Computed values

* LaPd4Sn2 in P42/mnm, (100) surface, 4.0 Å film: MACE-MPA-0 (machine-learned potential) surface energy 1.17 J m⁻²
* GeSi4O10 in #22, neutral O vacancy (site 3 of 3), 30-atom cell, from the pure elements: SevenNet-l3i5 (machine-learned potential) energy of formation 5.54 eV
* Nb-Ir compound Nb5Ir7 in #25, Cu atom occupying an Ir lattice site (site 5 of 5), 1 in 14: r2SCAN meta-GGA density of electronic states g(E) within roughly 0.4 eV on either side of the Fermi level 0.779 states/eV per atom
* titanium nickel silicide (Ti3Ni2Si4) in #12, (001) surface, 13.6 Å film: v2-sregTM density of electronic states g(E) within roughly 0.2 eV on either side of the Fermi level 0.590 states/eV per atom